Computed values

Q: What does DFT-HSE06 give for a vacancy–N defect pair (VAl–NO) in theta-aluminum oxide in C2/m (charge -3, spin 1/2, on the Al site with 4 O at a mean 1.77 Å and the O site with 3 Al at a mean 1.83 Å, about Cs symmetry, nucleus: Al with 5 O at 1.87 to 2.06 Å and 1 N at 1.92 Å, 1.92 Å from the atom with the most spin, mean of 2 alike) (remark: the isotropic part lacks core polarization)?
A: The aluminum-27 A-tensor principal value closest to zero is -25.2 MHz, the principal ²⁷Al hyperfine coupling of second-largest magnitude is -31.8 MHz and the largest-magnitude principal value of the ²⁷Al hyperfine tensor is -32.2 MHz.

Q: What does DFT-HSE06 give for a S–S defect pair (SN–SN) in aluminum nitride (charge -1, spin 1/2, about Cs symmetry, nucleus: Al with 3 N at 1.89 to 1.90 Å and 1 S at 2.25 Å, with the most spin) (remark: the isotropic part lacks core polarization)?
A: The aluminum-27 A-tensor principal value closest to zero is 263 MHz, the principal ²⁷Al hyperfine coupling of second-largest magnitude is 264 MHz and the largest-magnitude principal value of the ²⁷Al hyperfine tensor is 356 MHz.